Calculations on FrRbAg<sub>2</sub>Se<sub>2</sub> [C2/m, no. 12] with GGA-PBEsol yield a highest zone-centre vibration of the computed cell of 175.4 cm⁻¹.

With HSE, we obtain for TaNbCo<sub>2</sub>Ge<sub>2</sub> [P-4m2, no. 115] a highest zone-centre vibration of the computed cell of 320.9 cm⁻¹.

Calculations on MgIn<sub>5</sub>O<sub>8</sub> [F-43m, no. 216] with GGA-PBEsol yield a highest zone-centre vibration of the computed cell of 518.4 cm⁻¹, a Poisson's ratio (Hill average) of 0.344, a longitudinal speed of sound in a polycrystal of 5.667 km/s, a transverse speed of sound in a polycrystal of 2.766 km/s and an elastic Debye temperature of 388.3 K.

With r²SCAN, we obtain for CuAgHgSnS<sub>4</sub> [I-4, no. 82] a highest zone-centre vibration of the computed cell of 334.0 cm⁻¹ and an energy of mixing from Cu2HgSnS4 and Ag2HgSnS4 in the I-42m structure of -2.272 meV/atom.

With GGA-PBEsol, we obtain for Y<sub>3</sub>InN [Pm-3m, no. 221] a highest zone-centre vibration of the computed cell of 419.0 cm⁻¹, a Poisson's ratio (Hill average) of 0.202, a longitudinal speed of sound in a polycrystal of 5.551 km/s, a transverse speed of sound in a polycrystal of 3.392 km/s and an elastic Debye temperature of 400.6 K.

Calculations on MgNbVO<sub>2</sub>F<sub>8</sub> [Cm, no. 8] with r²SCAN+D3(BJ) yield a highest zone-centre vibration of the computed cell of 1123 cm⁻¹ and an energy of mixing from MgV2O2F8 and MgNb2O2F8 in the C2/m structure of 2.683 meV/atom.

With GGA-PBEsol, we obtain for B2 ScAg a highest zone-centre vibration of the computed cell of 209.2 cm⁻¹, a Poisson's ratio (Hill average) of 0.342, a longitudinal speed of sound in a polycrystal of 4.542 km/s, a transverse speed of sound in a polycrystal of 2.227 km/s and an elastic Debye temperature of 277.3 K.

Calculations on LiCuGa<sub>2</sub>Se<sub>3</sub>S [Cm, no. 8] with r²SCAN yield a highest zone-centre vibration of the computed cell of 413.2 cm⁻¹ and an energy of mixing from LiCuGa2Se4 and LiCuGa2S4 in the I-42m structure of 3.180 meV/atom.

Calculations on InSeS2 [P1] with r²SCAN+D3(BJ) yield a highest zone-centre vibration of the computed cell of 364.5 cm⁻¹ and an energy of mixing from InSe3 and InS3 in the P1 structure of -1.742 meV/atom.

Calculations on wurtzite ZnO [P63mc] with GGA-PBEsol yield a highest zone-centre vibration of the computed cell of 531.2 cm⁻¹.

Calculations on NbAuZn2 [Cmmm] with MACE-MPA-0 (machine-learned potential) (remark: doubtful: it relaxed to a cell whose proportions differ from the given one's by over 8%) yield a highest zone-centre vibration of the computed cell of 200.8 cm⁻¹.

Calculations on CsH<sub>2</sub>P [Amm2, no. 38] with GGA-PBEsol yield a highest zone-centre vibration of the computed cell of 2211 cm⁻¹.